DFT results

According to PBEsol molecular dynamics, one impact of a neutral 5 eV O atom on monoclinic-phase HfO2(-111) without adsorbates (incident along the normal, aimed at a point 0.1 Å from the highest Hf atom, on a line that passes 1.69 Å from O at the top and 0.10 Å from Hf 0.9 Å below the top, slab at 0 K) (remark: not checked against measurements; one trajectory, not a mean) has a reflected O kinetic energy of 1.64 eV and a final-to-initial energy ratio of scattered O of 32.7 %.